First-principles data

At the RPBE on r2SCAN+rVV10 geometries level, a short-circuited Ir(001)/KNbO3(001)/Ir(001) capacitor with a tetragonal P4mm film (16 cation planes thick, ending in NbO2 below and KO above, fcc Ir strained to fit the film, abrupt single-domain model, polarized toward the top interface) (remark: the same calculation in HSE06 missed its lab check; sensitive to the k-mesh; a band edge is near the Fermi level in r2SCAN+rVV10, so carriers may spill into the film) shows a Φ_n (P pointing away from the interface) of 0.16 eV, an electron Schottky barrier height with polarization pointing toward the interface of -0.07 eV, a depth of the valence-band maximum below the electrode Fermi level (P away from the interface) of 1.48 eV and a φ_Bp at the interface where P points from the film into the electrode of 1.71 eV.
At the LDA on r2SCAN+rVV10 geometries level, a polar Pca2_1 ZrO2(001) slab between the Ta faces of two TaC(111) electrodes shorted together (8-cation-layer film, NaCl-type TaC coherently strained to it, single domain, atomically abrupt interfaces, cubic fluorite as the polarization reference) (remark: the same calculation in HSE06 missed its lab check) shows a Φ_n (P pointing away from the interface) of 0.65 eV.